Calculated properties

tetragonal sodium tetrafluoroaurate (I4/mcm, tetragonal) by r2SCAN+D3(BJ) -> calculated band gap 2.57 eV
tetragonal NaH2N (P-421m, tetragonal), -1% biaxial strain in the (001) plane by DD-RSH-CAM -> calculated smallest direct gap 6.147 eV